Simulation summary

Within WC, a (110) slab of Sc3Rh intermetallic (space group Pnma) (7.8 Å thick film) is found to have a work function of 2.87 eV.
Ir substituting for Co (site 1 of 2) in Co3C2Se2O10 (space group C2/m) (1 in 6) was studied in PBEsol+DMFT, where its largest lasting moment of a d shell in the paramagnet equals 2.877 μB and its largest instantaneous moment of a d shell equals 2.903 μB.
As substituting for Cu in infinite-layer SrCuO2 (space group P4/mmm) (1 in 8) was studied in DFT (PBEsol), where its density of states within about 0.4 eV of the Fermi level equals 0.196 states/eV per atom.
Within r2SCAN meta-GGA, a (110) slab of Y2PdAg intermetallic (space group P4/mmm) (19.8 Å thick film) is found to have a surface energy of 1.04 J/m².
Within HSEsol, antimony on the tellurium site (SbTe) (site 2 of 2) in BiTe2Br4 (space group P-1) (on 1 of 8 sublattice sites) is found to have a calculated gap between filled and empty levels of 0.816 eV, a net spin moment of the cell of 1 μB and a largest spin moment on one atom of 0.324 μB.
Within B1WC, the silver cadmium tin selenide Ag2CdSnSe4 (space group Fmm2) is found to have a calculated band gap of 0.60 eV.
Within r2SCAN meta-GGA, a (010) slab of SrBiO2Cl (space group P2_1/m) (6.3 Å thick film) is found to have an electron affinity of 1.71 eV.
Hf3ZrSSe7 (space group P3m1) was studied in M11, where its calculated widest gap near the Fermi level equals 5.926 eV and its calculated gap between filled and empty levels equals 5.926 eV.